crystal	symmetry	method	remark	mixing energy relative to Ca3SiO and Ca3SiS in the Imma structure [meV per atom]
Ca6Si2SO	C2/m, No. 12	MACE-MPA-0+D3(BJ) (machine-learned potential)	doubtful: the cell and its end members may not have kept one structure	42.13